## hcp-Ru(10-10) slab with one C atom adsorbed per supercell, termination whose next layer down is at a depth of 0.78 Å, surface supercell area 92 Å²
LAK + Boltzmann transport results
remark: the same calculation in r2SCAN missed its lab check
1 - p (0 for a specular surface): 0.694
direction-averaged (ρ − ρ_bulk)·d per surface of a thick film: 4.69 μΩ cm nm
resistivity size-effect coefficient per surface, Δρ × t, thick-film limit, transport along [1-210]: 5.78 μΩ cm nm
resistivity size-effect coefficient per surface, Δρ × t, thick-film limit, transport along [0001]: 3.60 μΩ cm nm
diffuse scattering cross-section per defect, σ_diff: 21.9 Å²
defect-induced increase in the resistivity-thickness product, scaled to a defect density of 1 nm⁻²: 1.48 μΩ cm nm

## fcc Cu(111) with one surface Cu vacancy per cell, 89 Å² surface supercell
r2SCAN + Boltzmann transport results
remark: this method missed its lab check
1 - p (0 for a specular surface): 0.313
(ρ_film − ρ_0)·t/2 for a thick film with two identical surfaces: 3.65 μΩ cm nm
diffuse scattering cross-section per defect, σ_diff: 10.1 Å²
defect-induced increase in the resistivity-thickness product, scaled to a defect density of 1 nm⁻²: 1.18 μΩ cm nm